DFT results

Task: estimate the PBEsol + Boltzmann transport with a constant mean free path result for IrLaSi (P2₁3) (r2SCAN-optimized geometry) (remark: the same calculation in r2SCAN missed its lab check).
Answer: apparent charge-carrier density from the modulus of the mean Hall constant at 295 K 0.740 ×10²² cm⁻³ and Hall mobility per nm of mean free path at 295 K 2.50 cm²/(V s)